Within HSE06@PBE, a 2D sheet of ordered MoSe₁.₅Te₀.₅ [Pmc2₁] (2 layers thick) (remark: doubtful) is found to have an ionisation energy of 4.68 eV.

Within rev-vdW-DF2, a 2D sheet of ordered In₀.₅Ga₀.₅S₀.₅Se₀.₅ [R3m] (3 layers thick) (remark: doubtful) is found to have an ionisation energy of 5.96 eV.

Ag3NbS4 [P-43m] was studied in GGA-PBEsol, where its low-frequency dielectric constant equals 5.6.

Within r²SCAN, substitutional W on the Mo site (site 2 of 2) in MoAs [P6₃/mmc] (on 1 of 16 sublattice sites) is found to have a substitutional energy of 0.79 eV.